DFT results

compound & symmetry & theory & reflectance (450 nm) [%] & reflectance (550 nm) [%] & reflectance (633 nm) [%] & reflectance (650 nm) [%] \\
\hline
Hf$_{2}$SnP & R3m & r2SCAN meta-GGA & 48 & 48 & 49 & 49 \\
ZrTaMo$_{2}$ & Imm2 & r2SCAN meta-GGA & 55 & 57 & 60 & 60 \\